Simulation summary

r²SCAN predicts that a Zn atom (bonded to 3 O at 1.91 to 1.95 Å) in low-density a-InGaZnO4 (ρ = 4.75 g/cm³) (defect-free, melt-quenched sample 8) (remark: such values missed their lab check; a learned potential made the glass) has a ⁶⁷Zn C_Q of 45.3 MHz and a quadrupolar asymmetry of 0.20.